First-principles data

HfPtPdCu (space group I-4m2), +2.4% biaxial strain in the (001) plane
functional: optB88-vdW
near-Fermi-level density of states (DOS, window half-width ≈ 0.2 eV): 0.429 states/eV per atom
average vF: 4.981 10⁵ m/s
mean biaxial stress (tension positive): 3.729 GPa

tetragonal CuAlS2 (space group P-4m2, no. 115)
functional: PBEsol
elastic stiffness coefficient c33: 116.8 GPa
elastic stiffness coefficient c44: 46.45 GPa
Poisson's ratio (Voigt–Reuss–Hill average): 0.332
isotropic aggregate VP: 6.231 km/s
transverse wave speed cT in a polycrystalline solid: 3.126 km/s
Debye temperature (elastic): 398.0 K

monoclinic Li2BiSbS4 (space group P2/m, no. 10)
functional: r2SCAN
softest optical mode frequency at q = 0 (negative if unstable): -86.93 1/cm
average ε∞: 9.302
n∞ (orientational average): 3.050

RbLiCdTe2 (space group I-4m2)
functional: PET-MAD-S 1.6+D3(BJ) (machine-learned potential)
softest optical mode frequency at q = 0 (negative if unstable): 53.30 1/cm